Calculated properties

formula; symmetry; theory; remark; ω_max(Γ) [cm⁻¹]
La3SnO2; I4/mmm; MACE-MPA-0 (machine-learned potential); without LO-TO splitting; 283
Fe-Ni-Sn compound Fe₂NiSn; P4/mmm; MACE-MPA-0 (machine-learned potential); without LO-TO splitting; 247
Ag2FeGeSe4; Pmn21; PET-OMat-S (machine-learned potential); "not the ground state; without LO-TO splitting"; 244
rubidium niobium bromide (Rb₂NbBr₆); C2/m; MACE-MPA-0 (machine-learned potential); without LO-TO splitting; 207
Cl4 Cs2 F2 Ti1; C2/m; PET-MAD-S 1.6 (machine-learned potential); without LO-TO splitting; 629
niobium aluminum carbide (Nb₄AlC₂); R3̄m; PBEsol; without LO-TO splitting; 650
Hf2FeCd; P4/mmm; PBEsol; without LO-TO splitting; 173
potassium lithium hafnium selenide (K₂Li₂HfSe₄); C2/m; PBEsol; without LO-TO splitting; 427
I1 In1 O6 Pb1; P312; MACE-MPA-0 (machine-learned potential); without LO-TO splitting; 630
thallium gallium telluride (TlGaTe₂); Ama2; PBEsol; without LO-TO splitting; 246
C₆H₁₂N₂S₄; P1̄; r2SCAN+D3(BJ); without LO-TO splitting; 3277
SrPdPO6; P312; PBEsol; without LO-TO splitting; 730